First-principles data

Compound; Space group; Method; Result
LaY₂Zr intermetallic; R3m, rhombohedral; DFT-r2SCAN; "absolute value of eQV_zz/h at the zirconium nucleus 40.6 MHz; maximum zirconium nuclear quadrupole resonance (NQR) frequency 12.2 MHz"
SrIrCuGe2; I-4m2; DFT-r2SCAN; "absolute value of eQV_zz/h at the iridium nucleus 234 MHz; maximum iridium nuclear quadrupole resonance (NQR) frequency 117 MHz"
Sr2Ir2Ge; C2/c; DFT-r2SCAN; "absolute value of eQV_zz/h at the iridium nucleus 421 MHz; maximum iridium nuclear quadrupole resonance (NQR) frequency 227 MHz"
Ti₂IrGa intermetallic; Cmmm, orthorhombic; DFT-r2SCAN; "absolute value of eQV_zz/h at the iridium nucleus 170 MHz; maximum iridium nuclear quadrupole resonance (NQR) frequency 96.2 MHz"
ZnAu₂(SO₄)₄; Fdd2, orthorhombic; DFT-r2SCAN; "absolute value of eQV_zz/h at the gold nucleus 77.1 MHz; maximum gold nuclear quadrupole resonance (NQR) frequency 43.0 MHz"
CaHgSiO4·H2O; Cc; DFT-r2SCAN; "absolute value of eQV_zz/h at the mercury nucleus 486 MHz; maximum mercury nuclear quadrupole resonance (NQR) frequency 246 MHz"
CsHgCl₂ (cesium mercury chloride); I4/mmm, tetragonal; r2SCAN+rVV10; "absolute value of eQV_zz/h at the mercury nucleus 79.6 MHz; maximum mercury nuclear quadrupole resonance (NQR) frequency 39.8 MHz"
CoAuSe2; R-3m; DFT-r2SCAN; "absolute value of eQV_zz/h at the gold nucleus 535 MHz; maximum gold nuclear quadrupole resonance (NQR) frequency 267 MHz"
HfIrPt intermetallic; Cmcm, orthorhombic; DFT-r2SCAN; "absolute value of eQV_zz/h at the iridium nucleus 400 MHz; maximum iridium nuclear quadrupole resonance (NQR) frequency 228 MHz; Vzz(Pt) -33.5 ×10²¹ V/m²; asymmetry parameter η of the Pt EFG tensor 0.64"
K₂NaIrO₄ (potassium sodium iridium oxide); I4̄, tetragonal; DFT-r2SCAN; "absolute value of eQV_zz/h at the iridium nucleus 431 MHz; maximum iridium nuclear quadrupole resonance (NQR) frequency 215 MHz"
GdAu₂Si₂ (gadolinium gold silicide); I4/mmm, tetragonal; DFT-r2SCAN; "absolute value of eQV_zz/h at the gold nucleus 165 MHz; maximum gold nuclear quadrupole resonance (NQR) frequency 82.6 MHz; Vzz(Si) 0.16 ×10²¹ V/m²; asymmetry parameter η of the Si EFG tensor 0.35"
MoOs₃ intermetallic; P6₃/mmc, hexagonal; DFT-r2SCAN; "absolute value of eQV_zz/h at the osmium nucleus 147 MHz; maximum osmium nuclear quadrupole resonance (NQR) frequency 74.0 MHz"
Sc₂MgIr₄Al intermetallic; P4/mmm, tetragonal; DFT-r2SCAN; "absolute value of eQV_zz/h at the iridium nucleus 58.0 MHz; maximum iridium nuclear quadrupole resonance (NQR) frequency 31.6 MHz"
NbIr; P21/m; DFT-r2SCAN; "absolute value of eQV_zz/h at the iridium nucleus 152 MHz; maximum iridium nuclear quadrupole resonance (NQR) frequency 85.3 MHz"
LaIr₂In₇ intermetallic; I4/mmm, tetragonal; DFT-r2SCAN; "absolute value of eQV_zz/h at the iridium nucleus 82.6 MHz; maximum iridium nuclear quadrupole resonance (NQR) frequency 41.3 MHz"
GdIrBN; P4/nmm; DFT-r2SCAN; "absolute value of eQV_zz/h at the iridium nucleus 881 MHz; maximum iridium nuclear quadrupole resonance (NQR) frequency 440 MHz; Vzz(B) -0.97 ×10²¹ V/m²; absolute value of eQV_zz/h at the boron nucleus 0.953 MHz; maximum boron nuclear quadrupole resonance (NQR) frequency 0.476 MHz"
Bi₆AuO₁₂ (bismuth gold oxide); R3̄, rhombohedral; DFT-r2SCAN; "absolute value of eQV_zz/h at the gold nucleus 27.9 MHz; maximum gold nuclear quadrupole resonance (NQR) frequency 14.0 MHz"
K₃Na₂IrO₆ (potassium sodium iridium oxide); C2/m, monoclinic; DFT-r2SCAN; "absolute value of eQV_zz/h at the iridium nucleus 115 MHz; maximum iridium nuclear quadrupole resonance (NQR) frequency 62.8 MHz"
La3AuSiS7; P63; DFT-r2SCAN; "absolute value of eQV_zz/h at the gold nucleus 472 MHz; maximum gold nuclear quadrupole resonance (NQR) frequency 236 MHz"
La2Rh3IrAs4; P-4m2; DFT-r2SCAN; "absolute value of eQV_zz/h at the iridium nucleus 314 MHz; maximum iridium nuclear quadrupole resonance (NQR) frequency 157 MHz"
LaPdAuGe2; P4/nmm; DFT-r2SCAN; "absolute value of eQV_zz/h at the gold nucleus 148 MHz; maximum gold nuclear quadrupole resonance (NQR) frequency 74.1 MHz"
CsHgAsS₃; P2₁/c, monoclinic; r2SCAN+rVV10; "absolute value of eQV_zz/h at the mercury nucleus 245 MHz; maximum mercury nuclear quadrupole resonance (NQR) frequency 134 MHz"
BaIrAl₆ intermetallic; P4/mmm, tetragonal; DFT-r2SCAN; "absolute value of eQV_zz/h at the iridium nucleus 152 MHz; maximum iridium nuclear quadrupole resonance (NQR) frequency 76.2 MHz"
Sr₃Pd₂Au₂Sn₄ intermetallic; Immm, orthorhombic; DFT-r2SCAN; "absolute value of eQV_zz/h at the gold nucleus 429 MHz; maximum gold nuclear quadrupole resonance (NQR) frequency 219 MHz"
ScIr3Si7; R-3c; DFT-r2SCAN; "absolute value of eQV_zz/h at the iridium nucleus 198 MHz; maximum iridium nuclear quadrupole resonance (NQR) frequency 105 MHz"
Sc₃IrGa₃Sn₂ intermetallic; P6̄2m, hexagonal; DFT-r2SCAN; "absolute value of eQV_zz/h at the iridium nucleus 53.6 MHz; maximum iridium nuclear quadrupole resonance (NQR) frequency 26.8 MHz"
LaIrSi₂ (lanthanum iridium silicide); Cmcm, orthorhombic; DFT-r2SCAN; "absolute value of eQV_zz/h at the iridium nucleus 77.1 MHz; maximum iridium nuclear quadrupole resonance (NQR) frequency 44.0 MHz"
Zr₂IrGa₈ intermetallic; P4/mmm, tetragonal; DFT-r2SCAN; "absolute value of eQV_zz/h at the iridium nucleus 166 MHz; maximum iridium nuclear quadrupole resonance (NQR) frequency 83.2 MHz"
LaAu₂Zn₅ intermetallic; Immm, orthorhombic; DFT-r2SCAN; "absolute value of eQV_zz/h at the gold nucleus 170 MHz; maximum gold nuclear quadrupole resonance (NQR) frequency 86.1 MHz"
La₂Cu₄AuSn₃ intermetallic; P4̄m2, tetragonal; DFT-r2SCAN; "absolute value of eQV_zz/h at the gold nucleus 262 MHz; maximum gold nuclear quadrupole resonance (NQR) frequency 131 MHz"
Cs₂HgTaBr₆ (cesium mercury tantalum bromide); Pmmn, orthorhombic; r2SCAN+rVV10; "absolute value of eQV_zz/h at the mercury nucleus 31.7 MHz; maximum mercury nuclear quadrupole resonance (NQR) frequency 15.9 MHz; asymmetry parameter η of the Ta EFG tensor 0.08"
BaAg₂AuZn intermetallic; Imm2, orthorhombic; DFT-r2SCAN; "absolute value of eQV_zz/h at the gold nucleus 170 MHz; maximum gold nuclear quadrupole resonance (NQR) frequency 86.2 MHz"